DFT results

According to DD-PBE0 on HSE06 geometries, F on O's site next to Si on Hf's site in HfO2 (Pca21) (charge 0, spin 1/2, on the O site with 3 Hf at a mean 2.10 Å, about C1 symmetry, nucleus: O with 1 Si at 1.70 Å and 2 Hf at 2.10 to 2.23 Å, 1.7 Å from the atom with the most spin) (remark: this charge is never the stable one; the electron may be partly the host's own) has an isotropic hyperfine parameter a for ¹⁷O of -40.9 MHz, an electron–nuclear dipolar coupling constant T for ¹⁷O (A∥ = A_iso + 2T) of -6.24 MHz, an electric quadrupole interaction constant eQV_zz/h of O-17 of -3.20 MHz and a local spin population from Voronoi analysis of 0.040 electrons.